Simulation summary

K₂CaGeO₄ [I4̄] by r2SCAN (remark: without LO-TO splitting) → highest-frequency Γ mode without LO–TO splitting 750 1/cm
Ga5N2As3 [R3m], at 12 GPa by PBEsol (remark: without LO-TO splitting) → highest-frequency Γ mode without LO–TO splitting 652 1/cm